First-principles data

r2SCAN+SOC predicts that mobile holes (h⁺) in CaNb2O4 (Pbcm) has a Seebeck coefficient at 600 K (doping 1e+18 per cm³) of 540 μV/K, a Seebeck coefficient at 600 K (doping 1e+19 per cm³) of 344 μV/K, a Seebeck coefficient at 600 K (doping 1e+20 per cm³) of 162 μV/K and a Seebeck coefficient at 600 K (doping 1e+21 per cm³) of 51 μV/K.